monoclinic Pb3(CO3)2F2 (C2, no. 5) by r2SCAN+rVV10 (remark: without LO-TO splitting) => highest-frequency Γ mode without LO–TO splitting 1462 cm⁻¹
monoclinic KCuCl2 (C2/m, no. 12) by r2SCAN+rVV10 (remark: without LO-TO splitting) => highest-frequency Γ mode without LO–TO splitting 386 cm⁻¹